{"compound": "Pt(CH3)2(CO)2 adsorbed on Si-terminated PtSi(011) (axes b < a < c) precovered with 15.8 Si per nm²", "system": "1.58 nm² cell", "method": "optB88-vdW//rev-vdW-DF2", "remark": "the same calculation in rev-vdW-DF2 missed its lab check on clean surfaces; the surface itself rearranges; the search may have missed a lower arrangement of the layer", "E_ad (negative = bound) [eV]": -1.33}